DFT results

| Compound | Space group | System | Method | Remark | Result |
|---|---|---|---|---|---|
| Ge4I5Br3 | - | isolated sheet | PBEsol | - | average nearest-neighbor distance ⟨dNN⟩ 2.860 Å; separation of the outermost nuclei along the surface normal 3.589 Å; unit cell dimension a 8.231 Å; b lattice parameter 14.22 Å; I–neighbour distance averaged over the 3 closest atoms 2.974 Å; Br–neighbour distance averaged over the 3 closest atoms 2.806 Å |
| Zr2Fe | I4/mcm | (101) face, thickness t = 4.2 Å | PBEsol | - | electronic density of states near the Fermi level (within about 0.2 eV) 1.246 states/eV per atom |
| C15 CaNi2 | Fd-3m | Sr atom occupying a Ca lattice site, 1 out of 8 | PBEsol | - | substitutional energy 0.67 eV |
| MgHgS2 | R3m | neutral Mg on the Hg site, supercell size: 28 atoms, reference: pure elements | PBEsol | doubtful: it includes the strain energy of another functional's geometry | E_form -2.43 eV |